Within RPBE, the (301) surface plane of CuAu6Zn2 [P42/mnm] is found to have an adsorption energy of H by RPBE of 0.21 eV, an adsorption energy of OOH by RPBE of 3.84 eV and an adsorption energy of H less that of OOH by RPBE of -3.63 eV.
Within RPBE, the (001) surface plane of YPt8P2 [C2/m] is found to have an adsorption energy of H by RPBE of -0.07 eV, an adsorption energy of S by RPBE of -0.618 eV and an adsorption energy of H less that of S by RPBE of 0.55 eV.
Within RPBE, the (10-10) surface plane of LaHgGa [P63mc] (slab: large) is found to have an adsorption energy of H by RPBE of -0.289 eV.
Within RPBE, the (0001) surface of Ti2AlC MAX phase [P63/mmc] is found to have an adsorption energy of H by RPBE of -1.27 eV.